DFT results

crystal; theory; remark; Em(Cu_i) along [1-50], interstitial or interstitialcy [eV]
Cu diffusion along the Σ13 (510)[001] symmetric tilt grain boundary in fcc Al; GGA-PBEsol; "the same calculation in r2SCAN missed its lab check; may depend on the cell's width"; 1.37